Computed values

nitrogen dangling bond with two Si neighbours and one Ga neighbour plus an added F atom, near the interface of Si3N4 grown on the polar faces of GaN, 1.1 Å into the amorphous Si3N4 from interface 1, the Ga face, (0001), of GaN against Si3N4; HSE06 (remark: one site in one model; one charge is only metastable; the glass itself may hold the carrier; a lower structure may be missing; a nearby site is lower; a lower state of another sort isn't counted; the defect moves or rebonds away from this site; the carrier is trapped on other atoms nearby; this method missed its lab check); (+1/0) charge transition level above the VBM of GaN: 0.22 eV
interface-adjacent H interstitial in the Al2SiO5/GaN(0001) heterostructure, 5.0 Å into the amorphous Al2SiO5 from interface 1, the Ga face, (0001), of GaN against Al2SiO5, bonded to 1 O at charge +1, bonded to 1 Si at charge -1; r2SCAN (remark: one site in one model; a metastable level in HSE06; the H stays a proton, with its electrons on the stack's own atoms; the same calculation in HSE06 missed its lab check); (0/-1) charge transition level above the VBM of GaN: 0.58 eV
N-vacancy defect near the interface between SiO2 and GaN(1-100), 0.5 Å into the GaN from interface 1; TASK (remark: one site in one model; includes a wider rearrangement of the stack; the carrier is trapped on other atoms nearby; the same calculation in HSE06 missed its lab check); (+1/0) charge transition level above the VBM of GaN: 2.40 eV; (0/-1) charge transition level above the VBM of GaN: 2.09 eV